According to BEEF-vdW, a two-dimensional structure of monoclinic PtS<sub>2</sub>Se<sub>2</sub>Ta in Cm (2-layer stack) has a theoretical band gap of 0.00 eV. According to RS-DDH, rhombohedral Al<sub>7</sub>As<sub>3</sub>P<sub>4</sub> in R3 has a theoretical band gap of 2.16 eV. Experimentally, GeS2 (phase not stated) has a band gap of 3.4 eV. At the r²SCAN level, germanium disulphide-II shows a theoretical band gap of 2.98 eV. According to r²SCAN, Li2Ga2Se3S in C2 has a theoretical band gap of 2.89 eV.